Calculated properties

[DFT-HSE06] O_i in amorphous InGaZnO4, where the defect of charge 0 is a peroxide species, first O coordinated to Ga at 1.88 Å and Zn at 2.07 Å, second to Zn at 2.00 and 2.22 Å (remark: a learned potential made the glass; not checked against measurements, and a related check on crystals missed; the RPA puts such levels lower in energy; one site in one model; includes a lasting rearrangement of the glass): E_c − ε(2-/0) = 1.17 eV